r2SCAN run on Zn₂FeV [#139] finished: J_s = 0.21 T, spin polarization at the Fermi level = 2 %